Calculated properties

Calculations on La2Rh4AsP3 (space group P-4m2) with DFT-r2SCAN yield a bulk elastic modulus of 148 GPa.
With DFT-r2SCAN, we obtain for Sc4TiIn3 (space group I4/mmm) a bulk elastic modulus of 75 GPa.
With r²SCAN+U, we obtain for orthorhombic bismuth manganese trioxide a bulk elastic modulus of 150 GPa.
Calculations on ZnBeTe2 (space group Pmn21) with r²SCAN+rVV10 yield a bulk elastic modulus of 56 GPa.
With DFT-r2SCAN, we obtain for HfTi2N3 (space group Immm) a bulk elastic modulus of 280 GPa.
Calculations on Sr6IrPt (space group Amm2) with r²SCAN+rVV10 yield a bulk elastic modulus of 23 GPa.
With r²SCAN+rVV10, we obtain for Sn3Se2S (space group Immm) a bulk elastic modulus of 57 GPa.
With DFT-r2SCAN, we obtain for SrMoMnP2 (space group I-4m2) a bulk elastic modulus of 78 GPa.